Simulation summary

When GaAl2P2Sb (Cm) is calculated with r2SCAN, the formation energy per atom is -0.48 eV/atom. When the (110) surface of Sc4ZrCu5 (P4/mmm) (9.0 Å film) is calculated with r2SCAN, the density of states within about 0.2 eV of the Fermi energy is 0.966 states/eV per atom. We ran PET-OMAD-S (machine-learned potential) on Ti2CAs (R-3m) (remark: doubtful: it relaxed to a cell whose proportions differ from the given one's by over 8%) and found that its formation energy per atom is -0.91 eV/atom. We ran mBEEF on TiS (P63/mmc) (remark: doubtful: it includes the strain energy of another functional's geometry) and found that its formation energy per atom is -1.43 eV/atom. In the lab, it shows a formation enthalpy of -271.96 kJ/mol, or -1.4093 eV/atom (NiAs type, 298 K). When a (100)-oriented PbSn4SeTe4 surface (I4/mmm) (8.8 Å thick layer) is calculated with PBEsol, the electron affinity is 4.14 eV. We ran MS-PBEl on a (100)-oriented Ni3Al surface (Pmmn) (8.1 Å thick layer) and found that its density of states within about 0.2 eV of the Fermi energy is 1.357 states/eV per atom. When a neutral Vac_As center in CrCo5As (P4/mmm) (supercell size: 28 atoms) is calculated with MS-PBEl, the density of states within about 0.4 eV of the Fermi energy is 0.899 states/eV per atom, the spin polarisation of the electronic states near the Fermi level is -8.14 %, the total spin magnetic moment of the cell is 27.55 μ_B and the largest atomic spin magnetic moment is 1.588 μ_B. We ran SevenNet-0 (machine-learned potential) on a S_O center in Sc9In3O2 (P-3m1) (1 out of 4) and found that its substitutional energy is 2.90 eV. When a neutral Vac_Ga center in TlGaF6 (R-3) (supercell size: 32 atoms, reference: pure elements) is calculated with r2SCAN+rVV10, the formation energy E_f is 14.34 eV. We ran PBEsol on La2Ga2Sn (P4/mbm) and found that its density of states within about 0.4 eV of the Fermi energy is 0.619 states/eV per atom. When a (11-20)-oriented Ca4N2ClI surface (R-3m) (5.5 Å thick layer) is calculated with LDA, the calculated E_gap is 0.64 eV. We ran PBEsol on ZrWCoSi2 (I-4m2) and found that its lowest q = 0 optical phonon frequency ν_opt (minus sign if imaginary) is 101.3 1/cm. We ran HSE12s+SOC on a (110)-oriented SnSeTe surface (C2/m) (7.6 Å thick layer) and found that its calculated E_gap is 0.00 eV. When a (001)-oriented CrIr4 surface (I4/m) (5.7 Å thick layer) is calculated with r2SCAN+rVV10, the E_vac − EF is 5.28 eV. When a (10-10)-oriented YPd2Sn surface (P63/mmc) (7.8 Å thick layer) is calculated with PBEsol, the specific surface energy is 1.62 J/m^2. When Fr2MgF4 (I4/mmm) is calculated with PET-MAD-S 1.6 (machine-learned potential), the elastic constant C44 is 8.25 GPa, the Voigt-Reuss-Hill Poisson ratio ν_VRH is 0.220, the longitudinal sound velocity vl (polycrystalline) is 2.012 km s⁻¹, the transverse sound velocity vt of the polycrystalline aggregate is 1.206 km s⁻¹ and the Debye temperature derived from elastic moduli is 144.8 K. We ran r2SCAN on a neutral Vac_Zr center (next to 2 C and 1 O) in Zr4CO (Pnc2) (supercell size: 24 atoms, reference: pure elements) and found that its formation energy E_f is 3.96 eV. When LaScTiIr2 (I-4m2) is calculated with vdW-DF (remark: doubtful: it includes the strain energy of another functional's geometry), the formation energy per atom is -0.88 eV/atom. When tetragonal SrHfO3 (I4/mcm) is calculated with HSE06+BSE, the exciton binding energy (lowest direct state) is 0.545 eV and the refractive index at 589 nm including excitonic effects is 2.132. We ran r2SCAN+D4+SOC on a (010)-oriented La6NSe3S2 surface (C2/m) (12.3 Å thick layer) (remark: doubtful: it includes the strain energy of another functional's geometry) and found that its specific surface energy is 1.03 J/m^2. We ran vdW-DF3-opt1 on a (101)-oriented Ca3Al2O6 surface (I4/mmm) (10.8 Å thick layer) and found that its calculated direct band gap is 3.431 eV. When a (100)-oriented CeRuSiH surface (P4/nmm) (8.3 Å thick layer) is calculated with PBEsol, the density of states within about 0.2 eV of the Fermi energy is 1.476 states/eV per atom, the spin polarisation of the electronic states near the Fermi level is 38.16 % and the largest atomic spin magnetic moment is 0.345 μ_B. We ran PBEsol on a neutral La_Mg center in MgLaPtGe2 (I-4m2) (supercell size: 25 atoms) and found that its density of states within about 0.4 eV of the Fermi energy is 0.300 states/eV per atom. When a neutral Vac_Hf center in HfAgZn (I4mm) (supercell size: 27 atoms) is calculated with PBEsol, the avg. 1NN radial relaxation around the defect (+ outward, − inward) is -0.027 angstrom and the maximum host-atom displacement is 0.132 angstrom. We ran r2SCAN on Na2HgGeS4 (Fmm2) and found that its atomic volume is 25.1 Å³/atom. We ran MACE-MPA-0 (machine-learned potential) on Hf3TiPd2 (P4mm) and found that its atomic volume is 18.7 Å³/atom. We ran vdW-DF-cx on La2OSe2 (Cmcm) and found that its hole effective mass (harmonic mean over directions) is 0.652 m₀. When Ti12InSn3 (Pmmm) is calculated with r2SCAN+SOC, the density of states within about 0.4 eV of the Fermi energy is 1.413 states/eV per atom. We ran LDA on a (010)-oriented YNiZn3 surface (P21/m) (8.0 Å thick layer) and found that its E_vac − EF is 3.96 eV. We ran optPBE-vdW on Nb2Ru4LiIn (P4/mmm) and found that its density of states within about 0.4 eV of the Fermi energy is 0.786 states/eV per atom and its NbRu2Li–NbRu2In mixing energy (Fm-3m endmembers as reference) is 31.28 meV/atom. When ScTi3 (Cmcm) is calculated with PBEsol, the formation energy per atom is 0.05 eV/atom. We ran HISS on Ti6V6Mn2Cu (Fmmm) and found that its density of states within about 0.4 eV of the Fermi energy is 0.765 states/eV per atom.